Calculated properties

1. tetragonal Sn₂CaBaO₆ (P4/mmm, No. 123): r²SCAN computed smallest direct gap 2.811 eV
2. tetragonal GaBa₂O₃Br (P4/nmm, No. 129): HSE computed smallest direct gap 3.491 eV, hole mass (harmonic mean over directions) 1.782 m_e